According to LAK on r2SCAN geometries, an O atom (bonded to 2 In and 2 Zn; 3.73 Å from the defect) at interstitial H (charge -1; as a hydroxyl; nearest metals In at 2.7 Å, In at 2.8 Å, In at 2.9 Å, Ga at 2.9 Å and Zn at 3.1 Å) in amorphous In-Ga-Zn-O (In:Ga:Zn = 3:1:1) (remark: such values missed their lab check; a learned potential made the glass; it may ionize in a larger cell; metals trap two of the electrons, and in HSE06 such forms are almost never as stable as charge +1; includes a lasting rearrangement of the glass) has a ¹⁷O quadrupolar coupling constant C_Q of 2.55 MHz.
According to r2SCAN, an O atom (bonded to 2 In and 2 Zn at 1.91 to 2.56 Å) in amorphous InGaZnO4 quenched at 3 K/ps (quenched, defect-free, sample ID 2) (remark: such values missed their lab check; a learned potential made the glass; the sign means little, as η is near 1) has a ¹⁷O quadrupolar coupling constant C_Q of 3.48 MHz and a quadrupole asymmetry parameter η of 0.94.
According to HSE06 on r2SCAN geometries, an O atom (bonded to 2 In, 1 Ga and 1 Zn; 3.40 Å from the defect) at interstitial H (charge -1; as a hydroxyl; nearest metals Ga at 2.3 Å, In at 2.5 Å, Ga at 2.6 Å, In at 2.8 Å and Ga at 2.9 Å) in amorphous In-Ga-Zn-O (In:Ga:Zn = 1:2:1) (remark: such values missed their lab check; a learned potential made the glass; it may ionize in a larger cell; metals trap two of the electrons, and in HSE06 such forms are almost never as stable as charge +1; includes a lasting rearrangement of the glass) has a ¹⁷O quadrupolar coupling constant C_Q of 1.83 MHz.
According to LAK on r2SCAN geometries, an O atom (bonded to 1 In and 3 Zn at 1.92 to 2.09 Å) in amorphous In-Zn-O with In:Zn = 1:1 (quenched, defect-free, sample ID 3) (remark: such values missed their lab check; a learned potential made the glass) has a ¹⁷O quadrupolar coupling constant C_Q of -1.93 MHz.
According to r2SCAN, an O atom (bonded to 3 In and 1 Ga; 3.04 Å from the defect) at interstitial H (charge -1; as H on metal; nearest metals In at 1.8 Å, Zn at 1.8 Å, In at 2.8 Å, Zn at 2.8 Å and Zn at 3.0 Å) in amorphous In-Ga-Zn-O (In:Ga:Zn = 3:1:2) (remark: such values missed their lab check; a learned potential made the glass; usually not the lowest form at this charge; includes a lasting rearrangement of the glass) has a ¹⁷O quadrupolar coupling constant C_Q of 3.48 MHz and a quadrupole asymmetry parameter η of 0.15.
At the HSE06 on r2SCAN geometries level, an O atom (bonded to 4 In at 2.18 to 2.59 Å) in amorphous In-Ga-O with In:Ga = 3:1 (quenched, defect-free, sample ID 3) (remark: such values missed their lab check; a learned potential made the glass; the sign means little, as η is near 1) shows a ¹⁷O quadrupolar coupling constant C_Q of 2.22 MHz.
At the HSE06 on r2SCAN geometries level, an O atom (bonded to 1 In, 1 Ga and 1 Zn at 1.80 to 2.12 Å) in amorphous In-Ga-Zn oxide (In:Ga:Zn = 4:2:3) (defect-free, quenched sample 6) (remark: such values missed their lab check; a learned potential made the glass) shows a ¹⁷O quadrupolar coupling constant C_Q of 4.01 MHz.
According to r2SCAN, an O atom (neighbours Ga at 1.87 Å (which has 4 O), Zn at 2.00 Å (5 O), Zn at 2.00 Å (3 O), Ga at 2.33 Å (5 O); H at 2.22 Å; 2.22 Å from the defect) at an O vacancy holding one H (charge -1; as H on metal; the missing O was bonded to 2 Ga and 1 Zn; nearest metals Ga at 1.3 Å, Ga at 2.0 Å, Zn at 2.1 Å, Ga at 3.1 Å and Ga at 3.3 Å) in amorphous Ga-Zn-O with Ga:Zn = 2:1 (remark: such values missed their lab check; a learned potential made the glass; metals trap two of the electrons, and in HSE06 such forms are almost never as stable as charge +1) has a ¹⁷O quadrupolar coupling constant C_Q of 4.67 MHz and a quadrupole asymmetry parameter η of 0.51.
According to LAK on r2SCAN geometries, an O atom (bonded to 4 Ga; 3.22 Å from the defect) at interstitial H (charge +1; as a hydroxyl; nearest metals Ga at 2.3 Å, Ga at 2.4 Å, Ga at 2.4 Å, Ga at 2.8 Å and Ga at 3.0 Å) in a-Ga2O3 (remark: such values missed their lab check; a learned potential made the glass) has a ¹⁷O quadrupolar coupling constant C_Q of -1.83 MHz.
According to r2SCAN with semicore states, an O atom (bonded to 2 In and 2 Zn at 1.95 to 2.40 Å) in amorphous In-Ga-Zn-O (In:Ga:Zn = 5:1:3) (quenched, defect-free, sample ID 4) (remark: such values missed their lab check; a learned potential made the glass) has a ¹⁷O quadrupolar coupling constant C_Q of 2.54 MHz.
According to LAK on r2SCAN geometries, an O atom (bonded to 3 In and 1 Zn at 2.05 to 2.16 Å) in amorphous In-Zn-O with In:Zn = 5:1 (quenched, defect-free, sample ID 1) (remark: such values missed their lab check; a learned potential made the glass) has a ¹⁷O quadrupolar coupling constant C_Q of -1.56 MHz.
At the HSE06 on r2SCAN geometries level, an O atom (bonded to 1 In and 2 Ga at 1.82 to 2.36 Å) in amorphous In-Ga-Zn-O (In:Ga:Zn = 1:3:2) (quenched, defect-free, sample ID 4) (remark: such values missed their lab check; a learned potential made the glass; the sign means little, as η is near 1) shows a ¹⁷O quadrupolar coupling constant C_Q of -4.95 MHz.
At the r2SCAN with semicore states level, an O atom (bonded to 2 In and 2 Zn at 2.02 to 2.23 Å) in amorphous In-Ga-Zn oxide (In:Ga:Zn = 1:1:2) (defect-free, quenched sample 4) (remark: such values missed their lab check; a learned potential made the glass; the sign means little, as η is near 1) shows a ¹⁷O quadrupolar coupling constant C_Q of -1.84 MHz.
At the r2SCAN with semicore states level, an O atom (bonded to 1 In and 2 Ga at 1.87 to 2.24 Å) in amorphous In-Ga-O with In:Ga = 1:1 (quenched, defect-free, sample ID 3) (remark: such values missed their lab check; a learned potential made the glass) shows a ¹⁷O quadrupolar coupling constant C_Q of 5.58 MHz.
At the LAK on r2SCAN geometries level, an O atom (bonded to 3 In and 1 Zn at 2.07 to 2.34 Å) in amorphous In-Ga-Zn oxide (In:Ga:Zn = 4:1:1) (defect-free, quenched sample 4) (remark: such values missed their lab check; a learned potential made the glass; the sign means little, as η is near 1) shows a ¹⁷O quadrupolar coupling constant C_Q of 3.45 MHz.